First-principles data

1. copper tin gallium oxide (CuSn<sub>2</sub>GaO<sub>4</sub>) (C2/m, no. 12): HSE calculated band gap 1.90 eV
2. HgAl<sub>2</sub>Se<sub>2</sub>Te<sub>2</sub> (C2, no. 5): HSE calculated band gap 1.94 eV
3. CrPdAs (Pnma), (001) surface, 7.5 Å film: HSE calculated band gap 0.00 eV
4. Ni-Sn compound NiSn<sub>2</sub> (Pnma, no. 62): HISS calculated band gap 0.00 eV
5. ordered GaSb<sub>0.5</sub>P<sub>0.5</sub> (Pmc2<sub>1</sub>, no. 26): HSE calculated band gap 0.86 eV
6. NbRuNiAl (I-4m2): r²SCAN calculated band gap 0.00 eV
7. Mg3Ga (Pm-3m), (111) surface, 7.5 Å film: GGA-PBEsol calculated band gap 0.00 eV
8. Pu-Ni-Sn compound Pu<sub>2</sub>Ni<sub>2</sub>Sn (P4/mbm, no. 127): HSE (remark: not the ground state) calculated band gap 0.00 eV